When MgCd3HgTe5 in R3m is calculated with PET-OMat-S+D3(BJ) (machine-learned potential), the c44 is 9.36 GPa, the νH is 0.371, the longitudinal sound speed in the polycrystalline material is 3.008 km s⁻¹, the speed of sound (shear waves, polycrystal) is 1.363 km s⁻¹ and the Debye temperature from elastic wave velocities is 140.6 K.